{"formula": "the reaction HCOOH* → HCOO* + H* on Rh(211) precovered with 1.7 (MeCp) per nm²", "case": "1.78 nm² cell", "xc": "optB88-vdW//rev-vdW-DF2", "remark": "the same calculation in rev-vdW-DF2 missed its lab check on clean surfaces' barriers; the layer has a lower arrangement that the search missed", "E_TS − E_IS, with the adsorbed reactant as initial state [eV]": 0.26, "activation energy of the reverse reaction from the separately adsorbed products [eV]": 1.25}
{"formula": "Ir(CH2CHCH2)3* → Ir(CH2CHCH2)2* + CH2CHCH2* on Ir(111) with 3.1 CH2CHCH2/nm² preadsorbed", "case": "supercell area of 1.61 nm²", "xc": "optB88-vdW//rev-vdW-DF2", "remark": "the same calculation in rev-vdW-DF2 missed its lab check on clean surfaces' barriers", "E_TS − E_IS, with the adsorbed reactant as initial state [eV]": 0.46}